First-principles data

With r2SCAN, we obtain for CsTcF6 in R-3m (+1.5% biaxial strain in the (0001) plane) a volume per atom of 18.2 Å³ per atom.
With PBEsol, we obtain for CoAu2SnIn in P3m1, No. 156 (antiferromagnetic order between adjacent (10-11) planes) a volume per atom of 18.7 Å³ per atom.
Calculations on Ta3Ru3Pd2 in Pmmm, No. 47 with PBEsol yield a volume per atom of 15.1 Å³ per atom.
Calculations on Al2WO6 in P-31m, No. 162 with PBEsol0 yield a calculated minimum direct band gap of 5.047 eV.
With r2SCAN, we obtain for Ru2As2TeSe in P-1 a volume per atom of 18.9 Å³ per atom.
Calculations on Sc3Pd2Al4 in P-6, No. 174 with rev-vdW-DF2 yield an average DOS within approximately ±0.2 eV of the Fermi level of 0.378 states/eV per atom.
With HSE06+D3(BJ), we obtain for C20H14N2O8 in P-1, No. 2 (pressure: 4 GPa) a calculated minimum direct band gap of 2.587 eV.
Calculations on Zr4MnPd3 in P4/mmm, No. 123 with PBEsol yield an elastic stiffness c44 of 45.44 GPa.
With r2SCAN, we obtain for Sc2TiO5 in Cmcm a lattice parameter along the a axis of 3.885 Å, a b of 10.28 Å, a c lattice constant of 10.08 Å, a ρ of 3.592 g/cc, an average nearest-neighbor distance of 1.974 Å and a minimum first-shell distance around Sc of 2.039 Å.
With MACE-MPA-0 (machine-learned potential), we obtain for lithium monoboride (LiB) in P6_3/mmc, No. 194 (at the lattice parameters of RhB) (remark: without LO-TO splitting) a highest-frequency Γ mode without LO–TO splitting of 576 cm^-1.
With r2SCAN, we obtain for dipotassium pentaselenide (K2Se5) in C2/m, No. 12 a hole eff. mass (directional harmonic avg.) of 0.466 mₑ.
Calculations on Pb5Si10C in P3m1 with HSE06 (remark: doubtful: it includes the strain energy of another functional's geometry) yield an E_f of 0.45 eV per atom.
With SevenNet-0 (machine-learned potential), we obtain for MnCo2In3 in P4/mmm, No. 123 an E_f of 0.15 eV per atom.
With r2SCAN, we obtain for HgScAu in P-62m, No. 189 a volume per atom of 20.0 Å³ per atom.
Calculations on C6H16ClIN2Zn in C2/c, No. 15 (pressure: 3 GPa) with HSE06+D3(BJ) yield a calculated minimum direct band gap of 6.079 eV.
Calculations on CoIr3Ge2 in P3m1, No. 156 with r2SCAN yield an average DOS within approximately ±0.4 eV of the Fermi level of 0.440 states/eV per atom, a spin polarisation near the Fermi level of -11.46 % and a maximum atom-resolved spin moment of 1.604 μ_B.
Calculations on Pt3FeNi4 in Pmm2 with PBEsol yield a net spin moment of 0.81 μB/atom.
With r2SCAN, we obtain for t-lanthanum orthovanadate (uniaxial [100] strain of +2%) a strain energy of 2.927 meV per atom and a σ (uniaxial, tension positive) of 3.200 GPa.
With r2SCAN, we obtain for Y4CoNi3Sn2 in Cm (-1% biaxial strain in the (010) plane) a volume per atom of 20.0 Å³ per atom.
Calculations on CaBeAsH in P3m1, No. 156 with r2SCAN yield a Debye temperature derived from elastic moduli of 529.8 K.
With SOGGA11-X, we obtain for Li2Al2SeS3 in P1 (P1 order with 58% unlike pairs) a calculated band gap E_g of 5.08 eV.
Calculations on TaCdI4 in C2/m, No. 12 with rev-vdW-DF2 (remark: doubtful: the cells may be in different spin or electronic states, so their differences needn't come from the stated change) yield an E_f of -0.53 eV per atom.
Calculations on InPS3 in Immm, No. 71 with revPBE0 yield a calculated minimum direct band gap of 3.414 eV and an optical transition energy (median) of 7.089 eV.
Calculations on Ag4C4N4Te3S in Pm, No. 6 (biaxial ε_∥ = +3%, (001) plane) with PBEsol yield a lattice parameter along the a axis of 7.645 Å, a b of 4.616 Å, a c lattice constant of 11.61 Å, a ρ of 3.857 g/cc, an average nearest-neighbor distance of 1.614 Å and a minimum first-shell distance around Ag of 2.158 Å.